DFT results

1. Y4CuS2 in Cmcm: r2SCAN meta-GGA interband ε2 (3 eV) 5.8, interband ε2 (5 eV) 6.1
2. Mg5Au6Ge in Cmmm: r2SCAN meta-GGA interband ε2 (0.5 eV) 137, interband ε2 (0.75 eV) 89, interband ε2 (1 eV) 63, interband ε2 (1.25 eV) 41, interband ε2 (1.5 eV) 31, interband ε2 (2 eV) 18
3. Ti2CrNiIr2Al2 in P-4m2: r2SCAN meta-GGA interband ε2 (3 eV) 17, interband ε2 (5 eV) 11
4. U2Ru3Be in R-3m: r2SCAN meta-GGA interband ε2 (3 eV) 25, interband ε2 (5 eV) 12
5. VNi15Si4 in P4/mmm: r2SCAN meta-GGA interband ε2 (0.5 eV) 34, interband ε2 (0.75 eV) 49, interband ε2 (1 eV) 58, interband ε2 (1.25 eV) 65, interband ε2 (1.5 eV) 56, interband ε2 (2 eV) 32
6. SrPdCuAs2 in P4/nmm: r2SCAN meta-GGA interband ε2 (0.5 eV) 72, interband ε2 (0.75 eV) 41, interband ε2 (1 eV) 27, interband ε2 (1.25 eV) 22, interband ε2 (1.5 eV) 11, interband ε2 (2 eV) 4.9
7. ScHfNb in P4/nmm: r2SCAN meta-GGA interband ε2 (0.5 eV) 83, interband ε2 (0.75 eV) 69, interband ε2 (1 eV) 47, interband ε2 (1.25 eV) 32, interband ε2 (1.5 eV) 22, interband ε2 (2 eV) 14
8. LaAgGa2 in Cmcm: r2SCAN meta-GGA interband ε2 (3 eV) 14, interband ε2 (5 eV) 6.8